Simulation summary

Formula	System	Theory	Remark	Core-level Ru 3d5/2 binding-energy shift (relative to the substrate's own line) [eV]
bare RuAl(110)	surface Ru atom (bonded to 6 Al and 4 Ru, and to Br of the adsorbate; 0.1 Å above the adsorbate-free surface's top heavy atom; one of 5 alike) beside reacted TiBr4 (split into Br3Ti (on Al and Ru) and Br (on Ru)), coverage 1.00 per nm²	PBEsol ΔSCF on r2SCAN+rVV10 geometries	its lab check passed, but had no case like this; other products may be lower	0.05